{"formula": "polar orthorhombic HfO₂ (space group Pca2₁)", "case": "(101) film at -1% in-plane biaxial strain, single-domain switching via the tetragonal structure", "xc": "PBEsol", "remark": "not checked against measurements", "transition-state energy for polarization switching, relative to the initial polar state [meV per formula unit]": 84.2, "spontaneous polarization Ps (half the switched charge along c) [μC/cm²]": 56.4}
{"formula": "bare Mo(110)", "case": "reaction Hf(NMe2)4 → C8H23HfN4* + H* (by C-H scission; Hf(NMe2)4 = tetrakis(dimethylamido)hafnium) at a full inhibitor layer of acetic acid (bound by AcOH → C2H3O* + O* + ½ H2; 3.9 per nm²), 1.54 nm² cell, gas at 10 Pa", "xc": "transition-state theory on r2SCAN+rVV10", "remark": "not checked against measurements; a product has no bond to the surface, and might desorb; with estimated vibrations", "log10 of the back-reaction rate constant in s⁻¹ at 250 °C": 9.9}
{"formula": "SiOCH, modeled as methylated amorphous SiO₂ with 2.8 Si-CH₃ and 1.4 OH per nm²", "case": "inhibitor layer of benzotriazole (bound by benzotriazole + OH* → C6H4N3* + H2O), in-plane cell area 1.45 nm²", "xc": "HSE06-D3(BJ)//r2SCAN+rVV10", "remark": "r2SCAN+rVV10 missed its lab check on layers' densities and losses; another form might fill its gaps; one patch of a glass that a learned potential made; the full layer is unfavourable at 200 °C and 100 Pa; the slab may have a lower form; this layer may not form", "mean reaction energy of the molecules added between 0 and 0.7 per nm² [eV]": 0.25, "mean reaction energy of the molecules added between 0.7 and 1.4 per nm² [eV]": 1.60}
{"formula": "YCp3 adsorbed on hydroxylated α-Al2O3(0001), with 15.3 bridging OH per nm²", "case": "coverage 0.73 × 10¹⁴ cm⁻², molecular state", "xc": "ωB97M-V//r2SCAN+rVV10", "remark": "not checked against measurements", "Ead (negative values indicate attraction to the surface) [eV]": -1.02}
{"formula": "layered hexagonal (held flat) ZnO with Mg on 16.7% of the cation sites", "case": "clamped to the wurtzite phase's (0001) plane at -1% biaxial strain, one quasi-random Zn40Mg8O48 cell", "xc": "r2SCAN", "remark": "not checked against measurements", "energy above the wurtzite film [meV per formula unit]": 280.6}
{"formula": "missing gallium atom with 3 added H near the interface of amorphous Al₂O₃ on amorphous InGaZnO₄", "case": "in the amorphous InGaZnO₄, 0.4 Å away from interface 1", "xc": "HSE06", "remark": "one site in one model; a metastable level; includes a wider rearrangement of the stack; this method missed its lab check", "thermodynamic transition level ε(+4/+3) relative to the valence band maximum of amorphous InGaZnO₄ [eV]": 2.14, "thermodynamic transition level ε(+3/+2) relative to the valence band maximum of amorphous InGaZnO₄ [eV]": 1.11}
{"formula": "AlMe2(OiPr) adsorbed on bare bixbyite Y2O3(111)", "case": "coverage 0.52 × 10¹⁴ cm⁻², molecular state", "xc": "ωB97M-V//r2SCAN+rVV10", "remark": "not checked against measurements; counts from the monomer, though the vapour can be largely dimers", "Ead (negative values indicate attraction to the surface) [eV]": -3.86}
{"formula": "adsorbate-free Ta(110) surface", "case": "ordered monolayer of the carboxylic acid C13H26O2 (R-COOH → RCOO* + ½ H2, R = dodecyl), 5.21 molecules/nm², 2 per cell", "xc": "BEEF-vdW on rev-vdW-DF2 geometries", "remark": "this kind of calculation missed its lab check; such changes were mostly too negative; a carboxylate has bent over, and binds through its carbon too", "overlayer-induced change in work function ΔW [eV]": -1.69}
{"formula": "gas-phase dissociation MoMe5⁺ (rearranged) → MoMe4 + CH3⁺", "xc": "ωB97M-V//ωB97X-D3(BJ)", "remark": "not checked against measurements", "D(0 K) [eV]": 4.52}
{"formula": "perovskite CaTiO₃ with 7 Ti replaced by Zr in a supercell of 8 formula units", "case": "single SQS realization, relaxed to zero stress then held at constant strain, P1̄ symmetry, a ≤ b ≤ c in the pseudocubic frame, monodomain state at 0 K", "xc": "r2SCAN+rVV10 with PBEsol's Born charges and ε∞", "remark": "this method missed its lab check; r2SCAN+rVV10 overestimates undoped CaTiO3's permittivity", "directionally averaged static relative permittivity εr": 57.6, "static k-value in the a direction": 78.4, "static dielectric constant along b": 47.1, "static εr along c": 47.3}
{"formula": "gaseous B(NH2)", "case": "name: amidoboron", "xc": "ωB97X-D3(BJ)", "vibrational zero-point energy [eV]": 0.691}
{"formula": "CsCl-type ZrOs", "case": "structure optimized with r2SCAN", "xc": "PBEsol + Boltzmann transport with a constant mean free path", "remark": "the same calculation in r2SCAN missed its lab check", "1/(e·abs(mean RH)) at 295 K [×10²² cm⁻³]": 2.08, "Hall mobility per nm of mean free path at 295 K [cm²/Vs]": 1.68}
{"formula": "gas-phase reaction Ta(NEtMe)5 + H2O → Ta(NEtMe)4(OH) + HNEtMe", "xc": "r2SCAN-D4//PBE0-D3(BJ)", "remark": "not checked against measurements", "ΔrH(298 K) [kJ/mol]": -56.6}
{"formula": "the gas-phase dissociative ionization e⁻ + SiF3Cl → SiF3⁺ + Cl + 2 e⁻", "xc": "r2SCAN-D4//ωB97X-D3(BJ)", "remark": "not checked against measurements", "thermodynamic threshold (T = 0 K) [eV]": 14.17}
{"formula": "interstitially incorporated Mg in amorphous TaN", "case": "geometry-optimized from the largest cavities, site average", "xc": "r2SCAN", "remark": "this method missed its lab check; a learned potential made the glass; the glass settled further at some sites; some hops end in hardly any well; single hops understate the barrier to diffusion", "activation energy of the lowest-barrier elementary jump [eV]": 1.81, "dissolution energy at the saddle point of the lowest-barrier hop, relative to bulk Mg [eV]": 2.11}
{"formula": "bilayer of WSSe (S-W-Se from the bottom) in AbA BcB stacking", "case": "stacking notation starts at the bottom, capitals mark anions", "xc": "optB86b-vdW", "remark": "not checked against measurements", "electrostatic potential difference (vacuum above minus vacuum below) [mV]": 1316.1, "rigid-layer shear (C) mode frequency [cm⁻¹]": 16.7, "interlayer breathing mode of rigid layers [cm⁻¹]": 27.2}
{"formula": "argon–krypton neutral-atom pair in isolation", "case": "lowest-energy electronic solution found, vs. two non-interacting atoms", "xc": "scalar-relativistic CCSD(T)", "remark": "the same calculation in r2SCAN missed its lab check on noble gases' repulsion below 80 eV", "interatomic potential at 2.6 Å [eV]": 0.840, "interatomic potential at 2.8 Å [eV]": 0.395, "interatomic potential at 3 Å [eV]": 0.173, "interatomic potential at 3.25 Å [eV]": 0.050, "interatomic potential at 3.5 Å [eV]": 0.005}
{"formula": "aqueous-phase silicon–nitrogen bond hydrolysis assisted by HF in silicon nitride modeled as the Si(NH₂)₂F-NHSiH₃ cluster", "case": "extra explicit waters: 3, etchant: 1 M, mechanism: associative", "xc": "LC-ωPBE-D3(BJ)/SMD//B3LYP-D4", "remark": "this method missed its lab check", "free energy of the pre-reaction complex with respect to the isolated reactants at 25 °C [kJ/mol]": 14.6, "Gibbs energy of activation Δ‡G for TS1 measured from the isolated reactants (formation of the Si-O bond, 25 °C) [kJ/mol]": 29.1, "G(first intermediate, adduct) − G(separated reactants) at 25 °C [kJ/mol]": -4.7, "free energy of the second transition state (3 hydrogen transfers) with respect to the isolated reactants at 25 °C [kJ/mol]": 17.6, "second-intermediate free energy referenced to the free reactants (adduct, 25 °C) [kJ/mol]": -21.4, "relative free energy of TS3 (2 H transfers, 25 °C, isolated reactants = 0) [kJ/mol]": -13.4}
{"formula": "Si(111), with one H on each top Si atom", "case": "etch step (*Si)Si(OH)3 + H2O(g) + NH3(g) → *SiH + NH3(g) + Si(OH)4(g) (H2O breaking the last Si-Si back bond, with NH3 as the proton's relay; once the site has reacted with 2 H2O), 1.15 nm² cell", "xc": "r2SCAN+rVV10", "remark": "its k-points omit Γ, so the gap may be too wide", "position of the slab's highest filled level prior to reaction, with the vacuum level set to zero [eV]": -4.87, "pre-reaction lowest unoccupied energy level of the slab with respect to vacuum [eV]": -3.36}
{"formula": "gas-phase ion-pair formation e⁻ + Ru(EtCp)Et(CO) → Ru(EtCp)(CO)⁺ + C2H5⁻ + e⁻", "xc": "B2GP-PLYP-D3(BJ)//ωB97X-D3(BJ)", "remark": "not checked against measurements", "thermodynamic threshold (T = 0 K) [eV]": 9.67}
{"formula": "2H-AlN", "case": "hydrogen-titanium pair (Hᵢ–Ti(Al)), charge 0, atom: N with 3 Al at 1.87 to 1.92 Å and 1 Ti at 1.94 Å, 1.9 Å from the defect", "xc": "r2SCAN ΔSCF", "remark": "such values missed their lab check", "EB(N 1s) − EB(N 1s, perfect crystal) [eV]": -0.10, "initial-state component of the nitrogen 1s XPS chemical shift, referenced to the defect-free host [eV]": 0.21, "final-state relaxation contribution to the N 1s BE shift from the perfect-lattice value [eV]": -0.31}
{"formula": "amorphous InGaZnO4 of low density (5.53 g/cm³)", "case": "O atom (bonded to 3 Ga; to 4 Ga without the defect; 2.17 Å from the defect) at an O vacancy holding one H (charge +1; as H on metal; the missing O was bonded to 3 Ga and 1 Zn; nearest metals Ga at 2.1 Å, Zn at 2.2 Å, Ga at 2.4 Å, Ga at 2.5 Å and Ga at 3.1 Å)", "xc": "r2SCAN", "remark": "not checked against measurements; a learned potential made the glass; the structure isn't a minimum in HSE06; without the cell's charged background, about 0.2 eV higher per unit of positive charge; with the core hole its sign may differ", "initial-state oxygen 1s core-electron binding energy minus its mean value in the film without defects [eV]": 0.89, "initial-state O 1s core-level binding energy shift relative to the same atom in the defect-free structure [eV]": 0.49}
{"formula": "reactant complex of the gas-phase reaction HfCpCl3 + SiH3NHSiH3 → Hf(N(SiH3)2)CpCl2 + HCl", "case": "singlet; second reactant: a molecular model of an imide bridge; surface modeled: silicon nitride", "xc": "ωB97M-V//ωB97X-D3(BJ)", "remark": "not checked against measurements", "298 K enthalpy referenced to the isolated reactants [kJ/mol]": -36.0}
{"formula": "gas-phase dissociation Rh(acac)⁻ → Rh + acac⁻", "case": "acac: acetylacetonato", "xc": "ωB97M-V//ωB97X-D3(BJ)", "remark": "not checked against measurements; a ground state's spin is unsure; spin-contaminated; an atom's spin-orbit lowering may be too small", "D(0 K) [eV]": 1.28}
{"formula": "the aqueous cleavage of the Si-Si bond of Si(SiH3)(OH)2-SiH3 (a cluster model of silicon) by NH3", "case": "3 further explicit waters, etchant at 1 mol/L, an alternative to the lowest path found, associative path", "xc": "LC-ωPBE-D3(BJ)/SMD//B3LYP-D4", "remark": "this method missed its lab check", "effective activation Gibbs energy at 25 °C (maximum rise above the lowest preceding minimum, reactants included) [kJ/mol]": 107.9}
{"formula": "Al(Me-amd)I2 adsorbed on Al-terminated θ-CuAl2(001)", "case": "Me-amd: N,N'-dimethylacetamidinate", "xc": "r2SCAN+rVV10//rev-vdW-DF2", "remark": "the same calculation in rev-vdW-DF2 missed its lab check", "adsorption energy, with more negative values meaning stronger binding [eV]": -2.31, "E_f [Al(s)/CH₄(g)/NH₃(g)/HI(g)/H₂(g) references] [eV]": -0.69}
{"formula": "amorphous In-Ga-O with In:Ga = 1:1", "case": "O atom (bonded to 2 In and 1 Ga; 3.42 Å from the defect) at interstitial H (charge -1; as a hydroxyl; nearest metals In at 2.6 Å, In at 2.7 Å, Ga at 2.8 Å, In at 2.8 Å and In at 3.0 Å)", "xc": "LAK on r2SCAN geometries", "remark": "such values missed their lab check; a learned potential made the glass; the structure isn't a minimum in HSE06; metals trap two of the electrons, and in HSE06 such forms are almost never as stable as charge +1; includes a lasting rearrangement of the glass", "¹⁷O quadrupolar coupling constant C_Q [MHz]": 5.25}
{"formula": "gas-phase dissociation Fe(CO)4(CNMe) → Fe(CO)3(CNMe) + CO", "case": "CNMe: methyl isocyanide", "xc": "ωB97M-V//ωB97X-D3(BJ)", "remark": "not checked against measurements; the double hybrid and the other functionals disagree; a ground state's spin is unsure", "0 K bond dissociation energy [eV]": 1.31}
{"formula": "gaseous TiCl2(OH)2", "case": "name: dichlorodihydroxotitanium", "xc": "ωB97M-V//ωB97X-D3(BJ)", "ΔE_relax (cation, neutral geometry → cation geometry) [eV]": -0.77, "E(anion//anion) − E(anion//neutral) [eV]": -0.77}
{"formula": "AlH₃Cl* dissociation to AlH₂Cl* + H* on the NiAl(110) surface exposing both Al and Ni", "xc": "RPBE//rev-vdW-DF2", "remark": "this method puts whole depositions too far uphill", "surface reaction energy ΔE, each adsorbate in its own cell [eV]": -0.11}
{"formula": "O vacancy occupied by a single H atom in amorphous In-Ga-Zn-O (In:Ga:Zn = 4:1:1)", "xc": "DD-PBE0", "remark": "a learned potential made the glass; not checked against measurements; leaves out levels buried in the valence band; some of its traps are shallow in r2SCAN, and may ionise in a larger cell", "scatter (standard deviation) over sites of the occupied Kohn-Sham defect level, q = -1 [eV]": 0.37}
{"formula": "polar orthorhombic (Pca21) HfO2 with Si on 6.25% of the cation sites", "case": "(001) film at -1% biaxial strain, one quasi-random Hf30Si2O64 cell, uniform polarization reversal through the tetragonal structure", "xc": "r2SCAN", "remark": "not checked against measurements; the tetragonal structure is distorted", "transition-state energy for polarization switching, relative to the initial polar state [meV per formula unit]": 49.0, "E_reversed − E_initial (dopants fixed in place) [meV per formula unit]": 12.1, "spontaneous polarization Ps (half the switched charge along c) [μC/cm²]": 44.6}